With DFT (LDA), we obtain for tetragonal ordered Hf0.5Ti0.5O2 [I41md] (remark: doubtful: it includes the strain energy of another functional's geometry) an enthalpy of mixing ΔH_mix from the P42/mnm end members TiO2 and HfO2 of 21.53 meV atom⁻¹.